Compound; System; Theory; Remark; Zr 3d5/2 core-level shift with respect to the substrate line [eV]; Zr 3d5/2 core-level shift excluding final-state screening, relative to the same line of the substrate [eV]; Final-state term of ΔEB(Zr 3d5/2) relative to the substrate peak [eV]
bare monoclinic ZrO2(-111); "surface Zr atom (bonded to 6 O, and to 2 Br of the adsorbate; 1.3 Å below the adsorbate-free surface's top heavy atom) beside reacted Br2 (split into Br (on Zr) and Br (on O and Zr)), coverage 0.75 per nm²"; r2SCAN ΔSCF on r2SCAN+rVV10 geometries; "its lab check passed, but had no case like this; other products may be lower; less sure for a transition metal in a compound"; 0.03; 0.13; -0.10